Computed values

When a C atom (in C7H17HfN2O2; bonded to H and 2 O) of the adsorbed product of the step O-Hf(NEtMe)3* + HCOOH → O-Hf(NEtMe)2(O2CH)* + HNEtMe (earlier: Hf(NEtMe)4 binds at O-H and loses NEtMe as HNEtMe) on α-cristobalite SiO<sub>2</sub> (101) with silanol number α<sub>OH</sub> = 4.9 nm⁻² (single silanols) (coverage 0.61 per nm²) is calculated with r2SCAN on r2SCAN+rVV10 geometries (remark: the product may have lower forms; less sure, as electrons probably drifted into a level that the hole pulls down), the Bader charge of C (with the core hole, counting its charge) is 0.42 e and the adsorbate's gain of Bader electrons with the core hole (which overstates the charge transfer) is 0.13.
We ran PBEsol on the Sn_n cluster (n = 6) adsorbed on a 1T-phase SnS<sub>2</sub> monolayer (lowest form found, unreacted with the surface) (remark: the same calculation in r2SCAN+rVV10 missed its lab check) and found that its binding energy per atom against isolated adatoms (positive if bound) is 0.14 eV, its energy to detach one atom as an isolated adatom is 0.39 eV, its energy to split into adsorbed clusters of 4 and 2 atoms is 0.62 eV and its energy to split into adsorbed clusters of 3 and 3 atoms is 0.78 eV.
We ran HSE06 on substitutional lead on the zirconium site (PbZr) in monoclinic O<sub>2</sub>Zr (charge -1, spin 1/2, about C1 symmetry, nucleus: O with 2 Zr at 2.03 to 2.06 Å and 1 Pb at 2.30 Å, 2.3 Å from the atom with the most spin) (remark: this charge is never the stable one) and found that its principal ¹⁷O hyperfine value (smallest in size) is -11.6 MHz, its principal ¹⁷O hyperfine value (middle in size) is -11.8 MHz, its principal ¹⁷O hyperfine value (largest in size) is -41.4 MHz and its core-polarization part of the isotropic ¹⁷O hyperfine coupling is 8.07 MHz.
We ran HSE06 on the complex formed by substitutional scandium on the aluminum site and substitutional titanium on the aluminum site (ScAl–TiAl) in w-AlN (charge 0, spin 1/2, about Cs symmetry, nucleus: Ti with 4 N at 1.96 to 2.04 Å, part of the defect and with the most spin) (remark: not checked against measurements) and found that its quadrupole coupling eQVzz/h of ⁴⁷Ti is -34.0 MHz and its field-gradient asymmetry η is 0.11.